First-principles data

crystal  space group  method  n(589 nm)  n(193 nm)  extinction coefficient at 193 nm  expt.
chromium(III) nitride  Pnma, no. 62  PBEsol  3.022  2.346  2.449  CrN (Fm-3m): refractive index 2.466 (film, at 564 nm)